Formula & Case & Functional & Remark & log10 of the upper-bound first-order rate constant (s⁻¹) in the high-pressure limit at 200 °C & log10 of the upper-bound first-order rate constant (s⁻¹) in the high-pressure limit at 300 °C & log10 of the upper-bound first-order rate constant (s⁻¹) in the high-pressure limit at 400 °C \\
\hline
gas-phase reaction Hf(SiH3)Cl3 → Hf(SiH3)Cl2 + Cl & - & a collision-limit estimate on ωB97M(2)//PBE0-D3(BJ) & not checked against measurements & -40.2 & -30.1 & -23.0 \\
gas-phase reaction Pd(guan)2 → Pd(guan) + guan & guan: N,N'-diisopropyl-2-dimethylamidoguanidinato & a collision-limit estimate on ωB97M-V//PBE0-D3(BJ) & not checked against measurements & -13.7 & -7.4 & -3.0 \\
the gas-phase reaction AlMe2(SH) → AlMe2 + SH & - & a collision-limit estimate on ωB97M-V//PBE0-D3(BJ) & not checked against measurements & -28.8 & -20.7 & -15.1 \\
gas-phase reaction Ge(OH)3 → Ge(OH)2 + OH & - & a collision-limit estimate on r²SCAN-D4//PBE0-D3(BJ) & not checked against measurements & -6.8 & -2.7 & 0.2 \\
gas-phase reaction Ir(hfac)(CO)2 → Ir(hfac)(CO) + CO & hfac: hexafluoroacetylacetonato & a collision-limit estimate on ωB97M(2)//PBE0-D3(BJ) & not checked against measurements & -13.9 & -8.2 & -4.3 \\
gas-phase reaction TaF5(OMe2) → TaF5 + Me2O & - & a collision-limit estimate on r²SCAN-D4//PBE0-D3(BJ) & not checked against measurements & 6.6 & 8.5 & 9.8 \\
gas-phase reaction Se(OH)2 → Se(OH) + OH & - & a collision-limit estimate on PBE0-D3(BJ) & not checked against measurements & -13.1 & -7.7 & -3.9 \\
the gas-phase reaction Ir(EtCp)(CO)2 → Ir(EtCp)(CO) + CO & - & a collision-limit estimate on r²SCAN-D4//PBE0-D3(BJ) & not checked against measurements; a ground state's spin is unsure & -14.1 & -8.4 & -4.4 \\
gas-phase reaction Ru(CO)4(PMe3) → Ru(CO)3(PMe3) + CO & - & a collision-limit estimate on CCSD(T)//PBE0-D3(BJ) & not checked against measurements & 3.8 & 6.5 & 8.3 \\
the gas-phase reaction Mg(SMe)2 → Mg(SMe) + SMe & - & a collision-limit estimate on CCSD(T)//PBE0-D3(BJ) & not checked against measurements & -16.1 & -10.1 & -5.8 \\
gas-phase reaction Mo(NEtMe)5 → Mo(NEtMe)4 + NEtMe & - & a collision-limit estimate on PBE0-D3(BJ) & not checked against measurements & 8.1 & 10.2 & 11.6 \\
the gas-phase reaction TaF → Ta + F & - & a collision-limit estimate on ωB97M-V//PBE0-D3(BJ) & not checked against measurements; spin-orbit coupling is treated only roughly & -45.7 & -35.0 & -27.5 \\
gas-phase reaction MnI(CO)5 → Mn(CO)5 + I & - & a collision-limit estimate on PBE0-D3(BJ) & not checked against measurements & -6.2 & -2.1 & 0.7 \\
gas-phase reaction Sn(NCO)4 → Sn(NCO)3 + NCO & - & a collision-limit estimate on ωB97M(2)//PBE0-D3(BJ) & not checked against measurements & -21.7 & -14.7 & -9.8 \\
gas-phase reaction Y(hmds)3 → Y(hmds)2 + hmds & hmds: bis(trimethylsilyl)amido & a collision-limit estimate on ωB97M(2)//PBE0-D3(BJ) & not checked against measurements; the functionals disagree widely & -32.4 & -22.8 & -16.0 \\
gas-phase reaction Zr(CF3)(NMe2)3 → Zr(CF3)(NMe2)2 + NMe2 & - & a collision-limit estimate on CCSD(T)//PBE0-D3(BJ) & not checked against measurements; a species has a lower, rearranged form & -22.8 & -15.2 & -10.0 \\